Computed values

At the r²SCAN level, Hf3Co2Rh [Cmmm] shows an average volume per atom of 16.4 Å³/atom.
At the r²SCAN level, Mg3Ag5 [Cmmm] shows a real dielectric function ε1(633 nm) of -12 and an imaginary permittivity ε″ at 633 nm of 5.9.
At the r²SCAN level, SrGe2P2 [P4_2mc] shows a calculated direct-gap volume deformation potential aV of 3.26 eV and a hydrostatic bulk modulus of 55.9 GPa.
According to HSE06, NaNpO(PO4) [C2/c] has a calculated min. direct gap of 3.30 eV.
According to r²SCAN, Cu2C2N3H2Cl2 [Imma] has a shortest C–H distance of 1.08 Å, a shortest C–N distance of 1.32 Å, a shortest Cu–N distance of 1.92 Å and a shortest Cu–Cl distance of 2.23 Å.
At the r²SCAN level, Y2BiIrO8 [Cmmm] shows a net magnetic moment μ of 0.00 μB/atom.
According to r²SCAN, CaYPdAu [Amm2] has an orbital-resolved DOS at EF for Ca 3d (eV⁻¹ per Ca atom) of 0.40, an orbital-resolved DOS at EF for Y 4d (eV⁻¹ per Y atom) of 0.99, an orbital-resolved DOS at EF for Pd 4d (eV⁻¹ per Pd atom) of 0.11 and an orbital-resolved DOS at EF for Au 5d (eV⁻¹ per Au atom) of 0.045.
According to r2SCAN+rVV10, C13SbN2H11Br2 [Cm] has an effective mass of electrons along the crystallographic b axis of 2.7 m0, an effective electron mass at 13° to the a direction of 7.8 m0 and an effective mass of electrons at an angle of 13° to the normal of the ab plane of 16 m0.
At the r²SCAN level, Sr3Ca2Mg [Cmmm] shows a Bader volume averaged over Sr sites of 30.8 Å3, a Bader volume averaged over Ca sites of 56.7 Å3 and a Bader volume averaged over Mg sites of 66.5 Å3.
According to r2SCAN+rVV10, KCrO3(IO3) [P2_1/c] has an unsigned quadrupole coupling constant (QCC) of Cr of 16.3 MHz, a position of the highest-frequency peak in the chromium NQR spectrum of 8.20 MHz, a principal component of the electric field gradient at the iodine site of -58.8 ×10²¹ V/m², a (Vxx − Vyy)/Vzz at the I site of 0.53, an unsigned quadrupole coupling constant (QCC) of I of 979 MHz and a position of the highest-frequency peak in the iodine NQR spectrum of 280 MHz.
At the r²SCAN level, the 193Ir Mössbauer parameters of Sr2Ir3PdAs4 [P-4m2] shows an average isomer shift relative to Ir metal of -0.14 mm/s.
At the r2SCAN+rVV10 level, KNaB2Cl8 [R-3] shows a VB1–VB2 splitting of 0.00 eV.